r²SCAN gives CSi7 (100) (space group C2/m) (3.7 Å film) a computed band gap of 0.00 eV.
HSE06 gives the (010) surface of CsRbPdSe2 (space group Imm2) (11.4 Å film) a computed band gap of 1.12 eV.
HSE06 predicts that the (101) surface of Ta4CoSi (tantalum cobalt silicide) (space group P4/mcc) (3.9 Å film) has a computed band gap of 0.00 eV.
HISS+SOC predicts that a (010) film of IrRh2In3 (about 13 Å thick ({110} on the underlying cubic axes)) has a computed band gap of 0.00 eV.
WC gives Cu2HgSnTe4 (copper mercury tin telluride) (space group Fmm2) a computed band gap of 0.00 eV.
PBEsol predicts that the (100) surface of Mg-La-Zn compound Mg2LaZn2 (space group I4/mmm) (8.6 Å film) has a computed band gap of 0.00 eV.
HSE06 gives the (110) surface of Au2Al (space group Cmc21) (9.6 Å film) a computed band gap of 0.00 eV. Experiment gives bulk Au2Al (phase not stated) a band gap of 0 eV (metallic, no gap).
HISS+SOC predicts that the Ta-W-Ru compound Ta3W2Ru (space group P4/mmm) has a computed band gap of 0.00 eV.
PBEsol gives Cd2ZnS3 (space group Cc) a computed band gap of 1.26 eV.
PBEsol predicts that NiPt7Sn8 (space group P-3m1) has a computed band gap of 0.00 eV.
HSE06 predicts that a (110)-oriented film of TiRhAs (titanium rhodium arsenide) (about 8 Å thick (on the ordered crystal's own axes), with P for the outermost As) has a computed band gap of 0.56 eV.
r²SCAN predicts that the (010) surface of RuB (ruthenium boride) (space group Immm) (12.3 Å film) has a computed band gap of 0.00 eV.
HSEsol predicts that the (100) surface of Cd2ZnSeTe2 (space group I-4m2) (4.4 Å film) has a computed band gap of 2.61 eV.
HSE12s predicts that a (110)-oriented film of Nb-Pd compound NbPd2 (about 9 Å thick, with Hf for the outermost Nb) has a computed band gap of 0.00 eV.
r²SCAN predicts that the (110) surface of HfZr2NbN4 (hafnium zirconium niobium nitride) (space group P4/mmm) (9.0 Å film) has a computed band gap of 0.00 eV.
optB88-vdW predicts that the (100) surface of HfB (space group Cmcm) (10.5 Å film) has a computed band gap of 0.00 eV. Measurements on bulk HfB (phase not stated) find a band gap of 0 eV (a metal, no gap).